First-principles data

With HSE06, we obtain for the complex formed by antisite C on the Si sublattice and Mg on the Si site in 4H-SiC (4H polytype, charge 0, spin 1, on the hexagonal site of Si and the quasi-cubic site of Si, about C1 symmetry, nucleus: C with 3 C at 1.42 to 1.56 Å, part of the defect, 2.72 Å from the atom with the most spin) (remark: the ground state is unsure) an isotropic ¹³C hyperfine coupling constant of 2.81 MHz, a dipolar ¹³C hyperfine coupling constant T (A∥ = a_iso + 2T) of -1.38 MHz, a N↑ − N↓ in the atom's Voronoi cell of -0.019 electrons and a p-orbital spin population in the atom's PAW sphere of -0.021 electrons.